Simulation summary

formula & space group & system & theory & remark & result \\
\hline
Sr3Cu2In4 & C2/m & (110) surface, 8.6 Å film & AM05 & doubtful: it includes the strain energy of another functional's geometry & surface energy 0.75 J/m² \\
Zr$_{2}$Pt$_{2}$GaBi & I$\bar{4}$2d, #122 & (110) surface plane, 8.9 Å film & MS0 & doubtful: it includes the strain energy of another functional's geometry & surface energy 1.71 J/m² \\
RhTaO$_{4}$ & P2/c, #13 & (001) surface plane, 10.2 Å film & HSE12s & - & ionization energy 7.30 eV \\
In$_{8}$TeS$_{2}$Se$_{5}$ & P3m1, #156 & P$_\text{S}$ (site 1 of 2), 1 in 6 & r2SCAN+D3(BJ) & - & substitution energy 1.95 eV \\
HfTi$_{2}$Te$_{6}$ & P$\bar{3}$1m, #162 & atomically thin sheet, 1 layer & HSE06+D3(BJ) & doubtful & work function 4.71 eV \\
BaSeS & Cmcm, #63 & atomically thin sheet, 3 layers & HSE06+D3 & - & theoretical smallest direct gap 2.173 eV \\
ZrCuSn & Pnma, #62 & - & r2SCAN & - & formation energy -0.43 eV per atom \\
Gd2AgZn & P4/mmm & (110) surface, 5.1 Å film & BEEF-vdW & doubtful: it includes the strain energy of another functional's geometry & surface energy 0.98 J/m² \\
CsHg & P$\bar{1}$, #2 & - & vdW-DF3-opt1 & - & density of states within about 0.4 eV of the Fermi level 0.714 states/eV per atom \\
h-Fe$_{3}$O$_{4}$ & Cmcm, #63 & vanadium incorporated on the Fe sublattice (site 1 of 2), 1 in 18 & r2SCAN & not the ground state; doubtful: the average over energy may be far from the value at the Fermi level itself, and can even change the other way & spin polarisation near the Fermi level -61.89 % \\
Ti$_{2}$Nb$_{3}$N$_{5}$ & I4/mmm, #139 & (110) surface plane, 4.3 Å film & HSE06 & - & work function 2.55 eV \\
MgZn2 & C2/c & (001) surface, 4.8 Å film & r2SCAN & - & surface energy 0.59 J/m² \\
NpI3 & P63/m & - & PBEsol+SOC & not the ground state & largest spin moment on one atom 3.662 μB; largest orbital moment on one atom, in size 4.722 μB \\
Zn$_{2}$SnGeN$_{4}$ & Pc, #7 & - & PET-OMat-S+D3(BJ) (machine-learned potential) & - & transverse speed of sound in a polycrystal 3.551 km/s; elastic Debye temperature 507.4 K \\
PdBi$_{2}$MnO$_{6}$ & R3, #146 & Fe$_\text{Mn}$, 1 in 4 & r2SCAN & not the ground state; doubtful: the cells may be in different spin or electronic states, so their differences needn't come from the stated change & substitution energy 1.82 eV \\
Cr$_{4}$AlGeC$_{2}$ & P$\bar{6}$m2, #187 & - & PBEsol & - & formation energy -0.19 eV per atom \\
Fe$_{7}$Ni$_{2}$ & P$\bar{3}$m1, #164 & - & PBEsol+DMFT & - & theoretical band gap 0.00 eV \\
CdHgTe2 & I-42d & (110) surface, 6.9 Å film & HSE06 & - & surface energy 0.20 J/m² \\
C15 TaCr$_{2}$ & - & Li$_\text{Cr}$, 25% Li & AM05 & - & density of states within about 0.4 eV of the Fermi level 0.905 states/eV per atom \\
Th2S3-type Ti$_{2}$O$_{3}$ & - & Hf$_\text{Ti}$ (site 2 of 2), 4.17% Hf & HSE06 & - & lattice constant a 7.801 Å; lattice constant b 2.834 Å; lattice constant c 8.124 Å; mean distance from the doped site to its 7 nearest neighbours 2.126 Å; change in volume per atom 1.049 % \\
PtSnTa$_{2}$Se$_{8}$ & P3m1, #156 & neutral V$_\text{Ta}$ (site 2 of 2), 36-atom cell & LDA & - & density of states within about 0.4 eV of the Fermi level 0.347 states/eV per atom \\
Sn$_{2}$GeN$_{4}$ & Imma, #74 & - & r2SCAN & - & mean distance from Sn to its 4 nearest neighbours 2.113 Å \\
Sr$_{6}$Zn$_{5}$Al & Cmmm, #65 & (010) surface plane, 16.2 Å film & HSE06 & - & density of states within about 0.2 eV of the Fermi level 0.679 states/eV per atom \\
Nb$_{4}$AsP$_{3}$ & Pm, #6 & - & AM05 & - & theoretical gap between filled and empty levels 0.000 eV \\
Ba3Au2In7 & R-3m & Ga substituting for Au, 16.7% Ga & MS-B86bl & - & density of states within about 0.4 eV of the Fermi level 0.450 states/eV per atom \\
AuAgIn$_{4}$ & P4/mmm, #123 & (101) surface plane, 15.1 Å film & OFR2 & - & work function 3.98 eV \\
Fe$_{5}$B$_{2}$Si & Fmmm, #69 & Pd$_\text{Fe}$ (4-fold site), 1 in 20 & PBEsol & - & lattice constant a 7.744 Å; lattice constant b 7.748 Å; lattice constant c 10.14 Å; mean distance from the doped site to its 4 nearest neighbours 2.229 Å; change in volume per atom 1.757 % \\
Mg$_{3}$Ga & P$\bar{6}$m2, #187 & (11$\bar{2}$0) surface plane, 7.9 Å film & r2SCAN & doubtful & density of states within about 0.2 eV of the Fermi level 0.343 states/eV per atom \\
Au2Rh2Ge2Se5S3 & Cm & - & MACE-MPA-0 (machine-learned potential) & - & volume 21.0 Å³ per atom \\
In$_{2}$Ga$_{6}$As$_{3}$PSb$_{4}$ & Fmm2, #42 & - & r2SCAN & - & formation energy -0.30 eV per atom \\
V$_{2}$W$_{5}$ & C2/m, #12 & (001) surface plane, 6.9 Å film & PBEsol & - & density of states within about 0.2 eV of the Fermi level 1.014 states/eV per atom \\
Pb$_{2}$Sn$_{4}$Se$_{5}$Te & P3m1, #156 & - & SG4 & doubtful: the k-points may have missed a band edge, or a crossing of bands & theoretical widest gap near the Fermi level 0.450 eV; theoretical gap between filled and empty levels 0.450 eV \\